{"formula": "an O vacancy with added F near the interface of amorphous Al2O3 on amorphous InGaZnO4", "case": "0.6 Å into the amorphous Al2O3 from interface 1", "xc": "HISS", "remark": "one site in one model; a lower structure may be missing; not checked against measurements", "binding energy of F relative to a free F atom (positive if bound), Fermi level at the VBM of amorphous InGaZnO4 [eV]": 1.56, "E_bind of F (isolated-atom reference, positive = stable against loss of the atom), EF at mid-gap of amorphous InGaZnO4 [eV]": 3.34, "binding energy Eb referenced to an isolated F atom, positive for a bound state, for the Fermi level at the conduction band minimum of amorphous InGaZnO4 [eV]": 5.11}
{"formula": "F-decorated O vacancy near the interface of amorphous SiO2 on amorphous InGaZnO4 (interface model 2)", "case": "0.5 Å into the amorphous InGaZnO4 from interface 1", "xc": "HSE", "remark": "one site in one model; includes a wider rearrangement of the stack; a lower structure may be missing; not checked against measurements", "binding energy of F relative to a free F atom (positive if bound), Fermi level at the VBM of amorphous InGaZnO4 [eV]": 3.12, "E_bind of F (isolated-atom reference, positive = stable against loss of the atom), EF at mid-gap of amorphous InGaZnO4 [eV]": 4.43, "binding energy Eb referenced to an isolated F atom, positive for a bound state, for the Fermi level at the conduction band minimum of amorphous InGaZnO4 [eV]": 5.74}